Within LC-ωPBE, Cs₂PdH₂ (space group I4/mmm, tetragonal) is found to have a computed VBM–CBM gap of 6.4 eV. A (1 0 0) slab of V₅GaAl₂ (space group I4/mmm, tetragonal) (7.3 Å slab) was studied in PBEsol, where its D(E) averaged from about 0.2 eV below to about 0.2 eV above EF equals 0.919 states/eV per atom. Within rVV10, aluminum substituting for vanadium in MoVTe₄ (space group P3̄m1, trigonal) (1/6 substitution) (remark: doubtful: the moment doesn't fit the electron count, so bands are partly filled on this k-mesh) is found to have a net spin magnetic moment per cell of 5.132 μB and a largest atomic spin magnetic moment of 1.139 μB. Within PBEsol, Ti₂CuAl₃ (space group P3m1, trigonal) is found to have a D(E) averaged from about 0.4 eV below to about 0.4 eV above EF of 0.715 states/eV per atom. Mn₃Fe₄ (space group I4mm, tetragonal) was studied in PBEsol (remark: doubtful), where its formation energy from the elements equals 0.0 eV/atom. Within HSEsol, neutral antisite carbon on the cadmium sublattice in CdCoC₂O₆ (space group R3̄, rhombohedral) (40-atom supercell) is found to have a computed widest band gap in the vicinity of the Fermi level of 3.752 eV, a computed highest occupied to lowest unoccupied eigenvalue gap of 3.752 eV, a net spin magnetic moment per cell of 12 μB and a largest atomic spin magnetic moment of 2.707 μB. Within PBEsol, ScZr4Ru5 (space group P4/mmm) is found to have a B0 of 189 GPa. Within LDA, Zr₅C₂N₃ (space group I4/mmm, tetragonal) is found to have a D(E) averaged from about 0.2 eV below to about 0.2 eV above EF of 0.276 states/eV per atom. A (1 1 0) slab of Ti₃Ir (space group Fm3̄m, cubic) (4.4 Å slab) was studied in HSE06, where its WF equals 4.3 eV. Within HSE06, a neutral vacant silver site in CoNi₂AgAl₄ (space group P4/mmm, tetragonal) (vs. pure elements, 32 atoms/cell) (remark: doubtful: it includes the strain energy of another functional's geometry) is found to have a formation enthalpy of -0.2 eV. Zr6SiSb2 (space group P31m) was studied in r²SCAN+SOC (remark: doubtful: the average over energy may be far from the value at the Fermi level itself, and can even change the other way), where its D(E) averaged from about 0.4 eV below to about 0.4 eV above EF equals 0.550 states/eV per atom. Within r2SCAN, SrMo₈C₉ (space group Cc, monoclinic) (dopant pair: middle) is found to have a d_min(Sr–Sr) of 4.112 Å. Within PBEsol, a neutral vacant tantalum site in LaTaN₂O (space group Pmc2₁, orthorhombic) (40-atom supercell) is found to have a largest atomic spin magnetic moment of 0.695 μB. A (110) film of Co2Pt (about 7 Å thick ({100} on the underlying cubic axes), with Ni for the outermost Co) was studied in PBEsol, where its magnetic moment per atom equals 0.9 μB per atom. Within r2SCAN, a (1 1 1) slab of CmO₂ (space group Fm3̄m, cubic) (9.3 Å slab) is found to have a magnetic moment per atom of 2.0 μB per atom. Within sX-LDA, a (1 0 1) slab of Rb₂PdBr₄Cl₂ (space group I4/mmm, tetragonal) (17.6 Å slab) is found to have an E_vac − E_VBM of 6.9 eV.